Calculated properties

According to G0W0@ωB97X-D3(BJ)//ωB97X-D3(BJ), gaseous CoOCl2 (name: dichlorooxocobalt) (remark: not checked against measurements) has a binding energy of occupied level 19 counted down from the HOMO, degenerate levels counted once of 16.5 eV, a binding energy of occupied level 20 counted down from the HOMO, degenerate levels counted once of 17.0 eV, a binding energy of occupied level 21 counted down from the HOMO, degenerate levels counted once of 25.3 eV, a binding energy of occupied level 22 counted down from the HOMO, degenerate levels counted once of 29.3 eV and a binding energy of occupied level 23 counted down from the HOMO, degenerate levels counted once of 31.1 eV. At the G0W0@ωB97X-D3(BJ)//ωB97X-D3(BJ) level, gaseous MnCp(OH) (name: (cyclopentadienyl)(hydroxo)manganese) (remark: not checked against measurements) shows a binding energy of occupied level 19 counted down from the HOMO, degenerate levels counted once of 22.6 eV, a binding energy of occupied level 20 counted down from the HOMO, degenerate levels counted once of 27.0 eV and a binding energy of occupied level 21 counted down from the HOMO, degenerate levels counted once of 29.0 eV. According to G0W0@ωB97X-D3(BJ)//ωB97X-D3(BJ), gaseous SiF2(NiPr2) (name: (diisopropylamido)difluorosilicon) (remark: not checked against measurements) has a binding energy of occupied level 19 counted down from the HOMO, degenerate levels counted once of 16.3 eV, a binding energy of occupied level 20 counted down from the HOMO, degenerate levels counted once of 16.3 eV, a binding energy of occupied level 21 counted down from the HOMO, degenerate levels counted once of 17.0 eV, a binding energy of occupied level 22 counted down from the HOMO, degenerate levels counted once of 17.1 eV, a binding energy of occupied level 23 counted down from the HOMO, degenerate levels counted once of 18.3 eV and a binding energy of occupied level 24 counted down from the HOMO, degenerate levels counted once of 19.4 eV. At the G0W0@ωB97X-D3(BJ)//ωB97X-D3(BJ) level, gaseous MoCp2(OMe) (name: bis(cyclopentadienyl)(methoxo)molybdenum) (remark: not checked against measurements) shows a binding energy of occupied level 19 counted down from the HOMO, degenerate levels counted once of 14.4 eV, a binding energy of occupied level 20 counted down from the HOMO, degenerate levels counted once of 17.6 eV, a binding energy of occupied level 21 counted down from the HOMO, degenerate levels counted once of 18.0 eV, a binding energy of occupied level 22 counted down from the HOMO, degenerate levels counted once of 18.3 eV, a binding energy of occupied level 23 counted down from the HOMO, degenerate levels counted once of 20.8 eV and a binding energy of occupied level 24 counted down from the HOMO, degenerate levels counted once of 22.6 eV. According to G0W0@ωB97X-D3(BJ)//ωB97X-D3(BJ), gaseous RuF3Cl (name: chlorotrifluororuthenium) (remark: not checked against measurements; a ground state's spin is unsure) has a binding energy of occupied level 19 counted down from the HOMO, degenerate levels counted once of 17.5 eV, a binding energy of occupied level 20 counted down from the HOMO, degenerate levels counted once of 17.7 eV, a binding energy of occupied level 21 counted down from the HOMO, degenerate levels counted once of 18.1 eV, a binding energy of occupied level 22 counted down from the HOMO, degenerate levels counted once of 18.4 eV, a binding energy of occupied level 23 counted down from the HOMO, degenerate levels counted once of 25.9 eV and a binding energy of occupied level 24 counted down from the HOMO, degenerate levels counted once of 35.9 eV. According to G0W0@ωB97X-D3(BJ)//ωB97X-D3(BJ), gaseous Ru(NH2)(hfac)(CO)2 (name: amidodicarbonyl(hexafluoroacetylacetonato)ruthenium) (remark: not checked against measurements) has a binding energy of occupied level 19 counted down from the HOMO, degenerate levels counted once of 17.5 eV, a binding energy of occupied level 20 counted down from the HOMO, degenerate levels counted once of 18.5 eV, a binding energy of occupied level 21 counted down from the HOMO, degenerate levels counted once of 18.6 eV, a binding energy of occupied level 22 counted down from the HOMO, degenerate levels counted once of 19.4 eV, a binding energy of occupied level 23 counted down from the HOMO, degenerate levels counted once of 19.8 eV and a binding energy of occupied level 24 counted down from the HOMO, degenerate levels counted once of 20.5 eV. At the G0W0@ωB97X-D3(BJ)//ωB97X-D3(BJ) level, gaseous RhCl4 (name: rhodium tetrachloride) (remark: not checked against measurements) shows a binding energy of occupied level 19 counted down from the HOMO, degenerate levels counted once of 25.8 eV. At the G0W0@ωB97X-D3(BJ)//ωB97X-D3(BJ) level, gaseous Mo(vtms)(CO)4 (name: tetracarbonyl(vinyltrimethylsilane)molybdenum) (remark: not checked against measurements; a structure keeps a stray imaginary mode) shows a binding energy of occupied level 19 counted down from the HOMO, degenerate levels counted once of 19.4 eV, a binding energy of occupied level 20 counted down from the HOMO, degenerate levels counted once of 22.5 eV, a binding energy of occupied level 21 counted down from the HOMO, degenerate levels counted once of 23.4 eV, a binding energy of occupied level 22 counted down from the HOMO, degenerate levels counted once of 24.4 eV, a binding energy of occupied level 23 counted down from the HOMO, degenerate levels counted once of 33.6 eV and a binding energy of occupied level 24 counted down from the HOMO, degenerate levels counted once of 34.2 eV. At the G0W0@ωB97X-D3(BJ)//ωB97X-D3(BJ) level, gaseous Co(CO)2(NO)(py) (name: dicarbonyl(nitrosyl)(pyridine)cobalt) (remark: not checked against measurements; spin-contaminated) shows a binding energy of occupied level 19 counted down from the HOMO, degenerate levels counted once of 14.9 eV, a binding energy of occupied level 20 counted down from the HOMO, degenerate levels counted once of 15.3 eV, a binding energy of occupied level 21 counted down from the HOMO, degenerate levels counted once of 15.5 eV, a binding energy of occupied level 22 counted down from the HOMO, degenerate levels counted once of 15.6 eV, a binding energy of occupied level 23 counted down from the HOMO, degenerate levels counted once of 15.7 eV and a binding energy of occupied level 24 counted down from the HOMO, degenerate levels counted once of 15.9 eV. At the G0W0@ωB97X-D3(BJ)//ωB97X-D3(BJ) level, gaseous Y(iPr-fmd)2 (name: bis(N,N'-diisopropylformamidinato)yttrium) (remark: not checked against measurements) shows a binding energy of occupied level 19 counted down from the HOMO, degenerate levels counted once of 18.4 eV, a binding energy of occupied level 20 counted down from the HOMO, degenerate levels counted once of 18.7 eV, a binding energy of occupied level 21 counted down from the HOMO, degenerate levels counted once of 20.0 eV, a binding energy of occupied level 22 counted down from the HOMO, degenerate levels counted once of 22.3 eV, a binding energy of occupied level 23 counted down from the HOMO, degenerate levels counted once of 22.9 eV and a binding energy of occupied level 24 counted down from the HOMO, degenerate levels counted once of 23.6 eV. At the G0W0@ωB97X-D3(BJ)//ωB97X-D3(BJ) level, gaseous SiH2(OSiMe3) (name: dihydrido(trimethylsiloxo)silicon) (remark: not checked against measurements) shows a binding energy of occupied level 19 counted down from the HOMO, degenerate levels counted once of 30.5 eV. According to G0W0@ωB97X-D3(BJ)//ωB97X-D3(BJ), gaseous TiF2(NMe2)2 (name: bis(dimethylamido)difluorotitanium) (remark: not checked against measurements) has a binding energy of occupied level 19 counted down from the HOMO, degenerate levels counted once of 27.6 eV and a binding energy of occupied level 20 counted down from the HOMO, degenerate levels counted once of 34.6 eV. According to G0W0@ωB97X-D3(BJ)//ωB97X-D3(BJ), gaseous Zr(NHtBu)(OMe)3 (name: (tert-butylamido)trimethoxozirconium) (remark: not checked against measurements) has a binding energy of occupied level 19 counted down from the HOMO, degenerate levels counted once of 23.4 eV, a binding energy of occupied level 20 counted down from the HOMO, degenerate levels counted once of 26.7 eV, a binding energy of occupied level 21 counted down from the HOMO, degenerate levels counted once of 29.6 eV and a binding energy of occupied level 22 counted down from the HOMO, degenerate levels counted once of 36.7 eV. At the G0W0@ωB97X-D3(BJ)//ωB97X-D3(BJ) level, gaseous Mn(CF3)(CO)5 (name: pentacarbonyl(trifluoromethyl)manganese) (remark: not checked against measurements) shows a binding energy of occupied level 19 counted down from the HOMO, degenerate levels counted once of 36.7 eV and a binding energy of occupied level 20 counted down from the HOMO, degenerate levels counted once of 39.4 eV. At the G0W0@ωB97X-D3(BJ)//ωB97X-D3(BJ) level, gaseous TaCl4(hfac) (name: tetrachloro(hexafluoroacetylacetonato)tantalum) (remark: not checked against measurements) shows a binding energy of occupied level 19 counted down from the HOMO, degenerate levels counted once of 17.2 eV, a binding energy of occupied level 20 counted down from the HOMO, degenerate levels counted once of 17.5 eV, a binding energy of occupied level 21 counted down from the HOMO, degenerate levels counted once of 17.6 eV, a binding energy of occupied level 22 counted down from the HOMO, degenerate levels counted once of 18.6 eV, a binding energy of occupied level 23 counted down from the HOMO, degenerate levels counted once of 19.6 eV and a binding energy of occupied level 24 counted down from the HOMO, degenerate levels counted once of 21.1 eV. At the G0W0@ωB97X-D3(BJ)//ωB97X-D3(BJ) level, gaseous RhCl(PF3)2 (name: chlorobis(trifluorophosphine)rhodium) (remark: not checked against measurements) shows a binding energy of occupied level 19 counted down from the HOMO, degenerate levels counted once of 39.0 eV and a binding energy of occupied level 20 counted down from the HOMO, degenerate levels counted once of 40.6 eV.